[LAK on r2SCAN geometries] amorphous In-Ga-Zn-O (In:Ga:Zn = 5:1:6), H atom (neighbours Ga at 1.78 Å (which has 4 O); nearest O at 1.94 and 2.50 Å) at interstitial H (charge 0; as H on metal; nearest metals Ga at 1.8 Å, Zn at 2.6 Å, Zn at 2.7 Å, Ga at 2.7 Å and In at 3.1 Å) (remark: a learned potential made the glass; this form is never the stable one in HSE06): s-channel spin population in the atom's projector augmented-wave sphere = 0.233 electrons
[LAK on r2SCAN geometries] amorphous gallium zinc oxide with an atomic Ga:Zn ratio of 1:1, O atom (neighbours Ga at 1.90 Å (which has 4 O), Zn at 1.99 Å (4 O), Zn at 2.00 Å (4 O), Zn at 2.04 Å (3 O); 3.24 Å from the defect) at an O vacancy holding one H (charge 0; as H on metal; the missing O was bonded to 1 Ga and 2 Zn; nearest metals Ga at 1.6 Å, Zn at 1.7 Å, Zn at 2.3 Å, Ga at 3.2 Å and Ga at 3.4 Å) (remark: a learned potential made the glass; this form is never the stable one in HSE06): s-channel spin population in the atom's projector augmented-wave sphere = 0.003 electrons, α minus β p-electron population in the atom's PAW sphere = 0.043 electrons
[HSE06 on r2SCAN geometries] amorphous indium gallium oxide with an atomic In:Ga ratio of 1:2, O atom (neighbours Ga at 1.94 Å (which has 5 O), Ga at 2.10 Å (6 O), In at 2.25 Å (5 O), In at 2.28 Å (3 O); 2.38 Å from the defect) at an O vacancy holding one H (charge 0; as H on metal; the missing O was bonded to 2 In and 1 Ga; nearest metals Ga at 1.8 Å, In at 2.2 Å, In at 2.3 Å, Ga at 3.0 Å and Ga at 3.4 Å) (remark: a learned potential made the glass; this form is never the stable one in HSE06): s-channel spin population in the atom's projector augmented-wave sphere = 0.003 electrons, α minus β p-electron population in the atom's PAW sphere = 0.043 electrons
[HSE06 on r2SCAN geometries] low-density a-InGaZnO4 (ρ = 5.24 g/cm³), In atom (neighbours O at 2.01, 2.04, 2.11 and 2.12 Å; nearest metal Ga at 3.05 Å; 2.68 Å from the defect) at an O vacancy (charge +1; the missing O was bonded to 1 In, 2 Ga and 1 Zn; nearest metals Ga at 1.8 Å, Ga at 1.9 Å, In at 2.7 Å, Zn at 2.9 Å and Zn at 3.7 Å) (remark: a learned potential made the glass; this form is never the stable one in HSE06): s-channel spin population in the atom's projector augmented-wave sphere = -0.002 electrons, α minus β p-electron population in the atom's PAW sphere = -0.002 electrons, d spin density integrated over the atom's PAW sphere = 0.002 electrons
[r2SCAN meta-GGA] amorphous In-Ga-Zn-O (In:Ga:Zn = 2:3:1), In atom (neighbours O at 2.10, 2.11, 2.15, 2.25, 2.29 and 2.63 Å; nearest metal Ga at 3.12 Å; 4.17 Å from the defect) at an O vacancy (charge +1; the missing O was bonded to 2 In and 1 Ga; nearest metals In at 1.7 Å, Ga at 1.8 Å, In at 2.5 Å, Ga at 2.9 Å and Zn at 3.0 Å) (remark: a learned potential made the glass; this form is never the stable one in HSE06): s-channel spin population in the atom's projector augmented-wave sphere = 0.003 electrons, α minus β p-electron population in the atom's PAW sphere = 0.003 electrons, d spin density integrated over the atom's PAW sphere = 0.001 electrons
[HSE06 on r2SCAN geometries] amorphous In-Ga-Zn oxide (In:Ga:Zn = 2:1:2), In atom (neighbours O at 2.09, 2.15, 2.24, 2.26, 2.37 and 2.38 Å; nearest metal Ga at 3.11 Å; 5.3 Å from the defect) at an O vacancy (charge +1; the missing O was bonded to 1 In and 2 Ga; nearest metals Ga at 1.7 Å, Ga at 1.9 Å, In at 2.6 Å, Ga at 3.1 Å and Zn at 3.4 Å) (remark: a learned potential made the glass; this form is never the stable one in HSE06): s-channel spin population in the atom's projector augmented-wave sphere = 0.002 electrons, α minus β p-electron population in the atom's PAW sphere = 0.001 electrons, d spin density integrated over the atom's PAW sphere = 0.000 electrons
[HSE06 on r2SCAN geometries] amorphous In-Ga-Zn-O (In:Ga:Zn = 3:1:2), Ga atom (neighbours O at 1.85, 1.94, 1.97, 1.99 and 2.04 Å; nearest metal Ga at 2.84 Å; 4.25 Å from the defect) at an O vacancy holding one H (charge 0; as H on metal; the missing O was bonded to 3 In and 1 Ga; nearest metals Zn at 1.7 Å, Ga at 1.8 Å, In at 2.5 Å, Zn at 2.9 Å and Zn at 3.5 Å) (remark: a learned potential made the glass; this form is never the stable one in HSE06): s-channel spin population in the atom's projector augmented-wave sphere = 0.002 electrons, α minus β p-electron population in the atom's PAW sphere = 0.002 electrons, d spin density integrated over the atom's PAW sphere = 0.000 electrons
[HSE06 on r2SCAN geometries] amorphous In-Ga-Zn-O (In:Ga:Zn = 1:3:6), Ga atom (neighbours O at 1.84, 1.85 and 1.93 Å; nearest metal Zn at 2.97 Å; 1.85 Å from the defect) with the most spin in its sphere at an O vacancy (charge +1; the missing O was bonded to 2 Ga and 2 Zn; nearest metals Ga at 1.9 Å, Zn at 2.4 Å, Zn at 2.4 Å, Ga at 2.7 Å and Ga at 3.5 Å) (remark: a learned potential made the glass; this form is never the stable one in HSE06): s-channel spin population in the atom's projector augmented-wave sphere = 0.131 electrons, α minus β p-electron population in the atom's PAW sphere = 0.115 electrons, d spin density integrated over the atom's PAW sphere = 0.007 electrons
[HSE06 on r2SCAN geometries] amorphous In-Ga-Zn oxide (In:Ga:Zn = 1:4:1), In atom (neighbours O at 2.10, 2.10, 2.12, 2.14 and 2.17 Å; nearest metal Ga at 3.26 Å; 4.43 Å from the defect) at an O vacancy (charge +1; the missing O was bonded to 3 Ga and 1 Zn; nearest metals Ga at 1.7 Å, Ga at 2.0 Å, Ga at 2.4 Å, Zn at 2.6 Å and Ga at 3.6 Å) (remark: a learned potential made the glass; this form is never the stable one in HSE06): s-channel spin population in the atom's projector augmented-wave sphere = 0.003 electrons, α minus β p-electron population in the atom's PAW sphere = 0.001 electrons, d spin density integrated over the atom's PAW sphere = 0.001 electrons
[r2SCAN meta-GGA] amorphous In-Ga oxide (In:Ga = 1:1), Ga atom (neighbours O at 1.86, 1.87, 1.88 and 1.94 Å; nearest metal Ga at 2.81 Å; 1.96 Å from the defect) at an O vacancy (charge +1; the missing O was bonded to 1 In and 2 Ga; nearest metals Ga at 1.9 Å, Ga at 2.0 Å, In at 2.5 Å, In at 2.9 Å and Ga at 3.2 Å) (remark: a learned potential made the glass; it may ionize in a larger cell; this form is never the stable one in HSE06): s-channel spin population in the atom's projector augmented-wave sphere = 0.013 electrons, α minus β p-electron population in the atom's PAW sphere = 0.026 electrons, d spin density integrated over the atom's PAW sphere = 0.013 electrons
[LAK on r2SCAN geometries] amorphous In-Ga-Zn oxide (In:Ga:Zn = 1:1:4), In atom (neighbours O at 2.08, 2.13, 2.15, 2.17 and 2.32 Å; nearest metal Ga at 3.02 Å; 3.09 Å from the defect) at an O vacancy (charge +1; the missing O was bonded to 2 In and 2 Zn; nearest metals In at 1.7 Å, Zn at 2.0 Å, Zn at 2.3 Å, Ga at 3.0 Å and In at 3.1 Å) (remark: a learned potential made the glass; this form is never the stable one in HSE06): s-channel spin population in the atom's projector augmented-wave sphere = 0.001 electrons, α minus β p-electron population in the atom's PAW sphere = -0.001 electrons, d spin density integrated over the atom's PAW sphere = 0.000 electrons
[LAK on r2SCAN geometries] amorphous In-Zn oxide (In:Zn = 2:1), In atom (neighbours O at 2.06, 2.09, 2.15, 2.15 and 2.30 Å; nearest metal In at 3.38 Å; 4.75 Å from the defect) at an O vacancy (charge +1; the missing O was bonded to 3 In; nearest metals In at 1.5 Å, In at 1.9 Å, In at 3.4 Å, Zn at 3.5 Å and In at 3.5 Å) (remark: a learned potential made the glass; it may ionize in a larger cell; this form is never the stable one in HSE06): s-channel spin population in the atom's projector augmented-wave sphere = 0.005 electrons, α minus β p-electron population in the atom's PAW sphere = 0.002 electrons, d spin density integrated over the atom's PAW sphere = 0.001 electrons
[HSE06 on r2SCAN geometries] amorphous In-Zn oxide (In:Zn = 1:2), O atom (neighbours Zn at 1.97 Å (which has 4 O), Zn at 2.00 Å (4 O), Zn at 2.02 Å (5 O), In at 2.09 Å (4 O); 3.1 Å from the defect) at an O vacancy (charge +1; the missing O was bonded to 2 In and 2 Zn; nearest metals In at 2.0 Å, Zn at 2.1 Å, In at 2.2 Å, Zn at 2.9 Å and Zn at 3.5 Å) (remark: a learned potential made the glass; it may ionize in a larger cell; this form is never the stable one in HSE06): s-channel spin population in the atom's projector augmented-wave sphere = 0.005 electrons, α minus β p-electron population in the atom's PAW sphere = 0.035 electrons
[r2SCAN meta-GGA] amorphous indium zinc oxide with an atomic In:Zn ratio of 1:3, In atom (neighbours O at 2.07, 2.09, 2.16, 2.21 and 2.34 Å; nearest metal Zn at 3.21 Å; 2.28 Å from the defect) at an O vacancy (charge +1; the missing O was bonded to 2 In and 2 Zn; nearest metals In at 1.8 Å, In at 2.3 Å, Zn at 2.5 Å, Zn at 2.9 Å and Zn at 2.9 Å) (remark: a learned potential made the glass; it may ionize in a larger cell; this form is never the stable one in HSE06): s-channel spin population in the atom's projector augmented-wave sphere = 0.015 electrons, α minus β p-electron population in the atom's PAW sphere = 0.007 electrons, d spin density integrated over the atom's PAW sphere = 0.003 electrons
[LAK on r2SCAN geometries] amorphous In-Ga-Zn-O (In:Ga:Zn = 2:1:1), Ga atom (neighbours O at 1.86, 1.87, 1.96 and 2.08 Å; H at 1.70 Å; nearest metal In at 3.08 Å; 1.7 Å from the defect) at an O vacancy holding two H (charge +1; as two H on metals; the missing O was bonded to 1 In, 1 Ga and 1 Zn; nearest metals Zn at 1.7 Å, Ga at 2.0 Å, In at 2.3 Å, Ga at 2.8 Å and Zn at 3.6 Å) (remark: a learned potential made the glass; the structure isn't a minimum in HSE06; this form is never the stable one in HSE06): s-channel spin population in the atom's projector augmented-wave sphere = 0.012 electrons, α minus β p-electron population in the atom's PAW sphere = 0.027 electrons, d spin density integrated over the atom's PAW sphere = 0.014 electrons
[r2SCAN meta-GGA] amorphous In-Ga-Zn-O (In:Ga:Zn = 1:1:2), Zn atom (neighbours O at 1.86, 1.87 and 1.99 Å; nearest metal In at 2.70 Å; 2.47 Å from the defect) at an O vacancy holding one H (charge 0; as H on metal; the missing O was bonded to 1 In, 1 Ga and 2 Zn; nearest metals Ga at 1.8 Å, Zn at 2.3 Å, In at 2.5 Å, Zn at 2.5 Å and Ga at 3.4 Å) (remark: a learned potential made the glass; this form is never the stable one in HSE06): s-channel spin population in the atom's projector augmented-wave sphere = 0.002 electrons, α minus β p-electron population in the atom's PAW sphere = 0.021 electrons, d spin density integrated over the atom's PAW sphere = 0.035 electrons
[LAK on r2SCAN geometries] amorphous indium gallium oxide with an atomic In:Ga ratio of 3:1, In atom (neighbours O at 2.02, 2.10, 2.20, 2.21 and 2.26 Å; nearest metal Ga at 3.16 Å; 2.41 Å from the defect) at an O vacancy (charge +1; the missing O was bonded to 3 In and 1 Ga; nearest metals Ga at 1.9 Å, In at 2.1 Å, In at 2.4 Å, In at 2.5 Å and In at 3.7 Å) (remark: a learned potential made the glass; this form is never the stable one in HSE06): s-channel spin population in the atom's projector augmented-wave sphere = 0.001 electrons, α minus β p-electron population in the atom's PAW sphere = -0.001 electrons, d spin density integrated over the atom's PAW sphere = 0.002 electrons
[r2SCAN meta-GGA] Ga2O3 (amorphous), Ga atom (neighbours O at 1.80, 1.82, 1.83 and 1.85 Å; nearest metal Ga at 3.01 Å; 4.52 Å from the defect) at interstitial H (charge 0; as unbonded H; nearest metals Ga at 2.4 Å, Ga at 2.7 Å, Ga at 2.8 Å, Ga at 2.9 Å and Ga at 3.0 Å) (remark: a learned potential made the glass; this form is never the stable one in HSE06): s-channel spin population in the atom's projector augmented-wave sphere = 0.001 electrons, α minus β p-electron population in the atom's PAW sphere = 0.002 electrons, d spin density integrated over the atom's PAW sphere = 0.001 electrons
[HSE06 on r2SCAN geometries] amorphous Ga-Zn oxide (Ga:Zn = 5:1), O atom (neighbours Ga at 1.86 Å (which has 4 O), Ga at 1.93 Å (4 O), Zn at 2.11 Å (4 O); 2.71 Å from the defect) at an O vacancy (charge +1; the missing O was bonded to 3 Ga; nearest metals Ga at 1.9 Å, Ga at 2.1 Å, Ga at 2.2 Å, Zn at 2.9 Å and Ga at 3.0 Å) (remark: a learned potential made the glass; it may ionize in a larger cell; this form is never the stable one in HSE06): s-channel spin population in the atom's projector augmented-wave sphere = 0.016 electrons, α minus β p-electron population in the atom's PAW sphere = 0.043 electrons
[HSE06 on r2SCAN geometries] amorphous In-Zn oxide (In:Zn = 1:1), In atom (neighbours O at 2.03, 2.12, 2.12, 2.35, 2.38 and 2.54 Å; nearest metal Zn at 3.15 Å; 4.85 Å from the defect) at an O vacancy (charge +1; the missing O was bonded to 4 In; nearest metals In at 1.9 Å, In at 2.2 Å, In at 2.7 Å, In at 2.7 Å and Zn at 3.1 Å) (remark: a learned potential made the glass; it may ionize in a larger cell; this form is never the stable one in HSE06): s-channel spin population in the atom's projector augmented-wave sphere = 0.003 electrons, α minus β p-electron population in the atom's PAW sphere = 0.001 electrons, d spin density integrated over the atom's PAW sphere = 0.000 electrons
[r2SCAN meta-GGA] amorphous In-Ga-Zn-O (In:Ga:Zn = 1:2:1), Zn atom (neighbours O at 1.92, 1.95, 2.11 and 2.34 Å; H at 1.78 Å; nearest metal In at 3.22 Å; 1.78 Å from the defect) at interstitial H (charge 0; as H on metal; nearest metals Zn at 1.8 Å, Ga at 2.5 Å, Ga at 2.9 Å, Ga at 3.0 Å and Ga at 3.1 Å) (remark: a learned potential made the glass; this form is never the stable one in HSE06): s-channel spin population in the atom's projector augmented-wave sphere = -0.004 electrons, α minus β p-electron population in the atom's PAW sphere = 0.016 electrons, d spin density integrated over the atom's PAW sphere = 0.051 electrons
[r2SCAN meta-GGA] amorphous In-Ga-Zn-O (In:Ga:Zn = 10:1:1), O atom (neighbours Ga at 1.87 Å (which has 4 O), In at 2.07 Å (5 O), In at 2.09 Å (3 O); 3.29 Å from the defect) at an O vacancy (charge +1; the missing O was bonded to 3 In; nearest metals In at 1.7 Å, In at 2.2 Å, In at 2.3 Å, In at 3.2 Å and In at 3.6 Å) (remark: a learned potential made the glass; this form is never the stable one in HSE06): s-channel spin population in the atom's projector augmented-wave sphere = 0.004 electrons, α minus β p-electron population in the atom's PAW sphere = 0.048 electrons
[HSE06 on r2SCAN geometries] amorphous In-Ga-Zn-O (In:Ga:Zn = 1:3:2), Ga atom (neighbours O at 1.85, 1.86, 1.86 and 1.91 Å; nearest metal In at 3.12 Å; 4.57 Å from the defect) at an O vacancy (charge +1; the missing O was bonded to 2 In and 2 Zn; nearest metals In at 2.0 Å, Zn at 2.1 Å, Zn at 2.3 Å, In at 2.8 Å and Zn at 3.2 Å) (remark: a learned potential made the glass; this form is never the stable one in HSE06): s-channel spin population in the atom's projector augmented-wave sphere = 0.007 electrons, α minus β p-electron population in the atom's PAW sphere = 0.008 electrons, d spin density integrated over the atom's PAW sphere = 0.001 electrons
[r2SCAN meta-GGA] amorphous gallium zinc oxide with an atomic Ga:Zn ratio of 1:5, Zn atom (neighbours O at 1.95, 1.95, 2.03 and 2.06 Å; nearest metal Ga at 2.72 Å; 4.51 Å from the defect) at interstitial H (charge 0; as H on metal; nearest metals Zn at 1.7 Å, Zn at 1.8 Å, Zn at 3.0 Å, Zn at 3.2 Å and Zn at 3.3 Å) (remark: a learned potential made the glass; this form is never the stable one in HSE06): s-channel spin population in the atom's projector augmented-wave sphere = -0.001 electrons, α minus β p-electron population in the atom's PAW sphere = -0.001 electrons, d spin density integrated over the atom's PAW sphere = 0.003 electrons
[r2SCAN meta-GGA] amorphous In-Ga-Zn-O (In:Ga:Zn = 2:1:3), Zn atom (neighbours O at 1.92, 1.95, 2.01 and 2.10 Å; H at 1.74 Å; nearest metal Zn at 2.64 Å; 1.74 Å from the defect) at interstitial H (charge 0; as H on metal; nearest metals Zn at 1.6 Å, Zn at 1.7 Å, Zn at 1.9 Å, Zn at 3.2 Å and Zn at 3.2 Å) (remark: a learned potential made the glass; the structure isn't a minimum in HSE06; this form is never the stable one in HSE06): s-channel spin population in the atom's projector augmented-wave sphere = -0.010 electrons, α minus β p-electron population in the atom's PAW sphere = -0.008 electrons, d spin density integrated over the atom's PAW sphere = 0.073 electrons
[HSE06 on r2SCAN geometries] amorphous indium gallium oxide with an atomic In:Ga ratio of 1:5, Ga atom (neighbours O at 1.81, 1.85, 1.90 and 2.00 Å; nearest metal Ga at 2.98 Å; 2.03 Å from the defect) at an O vacancy (charge +1; the missing O was bonded to 1 In and 2 Ga; nearest metals Ga at 1.8 Å, Ga at 2.0 Å, In at 2.1 Å, Ga at 3.6 Å and Ga at 3.6 Å) (remark: a learned potential made the glass; this form is never the stable one in HSE06): s-channel spin population in the atom's projector augmented-wave sphere = 0.003 electrons, α minus β p-electron population in the atom's PAW sphere = 0.007 electrons, d spin density integrated over the atom's PAW sphere = 0.005 electrons
[r2SCAN meta-GGA] amorphous In-Ga-Zn-O (In:Ga:Zn = 3:2:1), In atom (neighbours O at 2.03, 2.12, 2.13, 2.18 and 2.29 Å; nearest metal Ga at 3.13 Å; 4.57 Å from the defect) at an O vacancy holding one H (charge 0; as H on metal; the missing O was bonded to 2 In and 1 Ga; nearest metals Ga at 1.9 Å, In at 2.0 Å, In at 2.3 Å, Ga at 3.3 Å and Zn at 3.4 Å) (remark: a learned potential made the glass; it may ionize in a larger cell; this form is never the stable one in HSE06): s-channel spin population in the atom's projector augmented-wave sphere = 0.003 electrons, α minus β p-electron population in the atom's PAW sphere = 0.002 electrons, d spin density integrated over the atom's PAW sphere = 0.001 electrons